formula & system & functional & remark & E^f (q = -1), H-passivated site as reference [eV] \\
\hline
O dangling bond (backed by one Si) near the interface of SiO2 on Si(001) & 4.0 Å into the amorphous SiO2 from interface 1, EF at the VBM of Si, vs. H2 molecules & HISS & one site in one model; not checked against measurements & 2.67 \\